crystal & case & functional & remark & C_Q(¹¹⁵In) [MHz] \\
\hline
melt-quenched amorphous InGaZnO$_4$ (quench rate 270 K/ps) & In atom (bonded to 5 O at 2.08 to 2.24 Å), defect-free, quenched sample 8 & HSE06 on r2SCAN geometries & such values missed their lab check, which had only other elements; a learned potential made the glass & 247 \\